La2Pd2SnP (No. 187); r2SCAN; calculated electronic band gap: 0.00 eV
Ba3F8 (Cm); HSE06; calculated electronic band gap: 3.24 eV
Ni2TiSi (No. 194); HSE06; calculated electronic band gap: 0.00 eV
EuYbH2Br2 (No. 99); HSE06; calculated electronic band gap: 2.49 eV
Sr2CoN (No. 123); HSE06; calculated electronic band gap: 0.00 eV
LiNpHfS4 (No. 74); HSE06; calculated electronic band gap: 0.60 eV
C10H9CdNO8 (No. 2); r2SCAN+rVV10; calculated electronic band gap: 3.12 eV
Ca8Bi5P (I-4); HSE06; calculated electronic band gap: 0.00 eV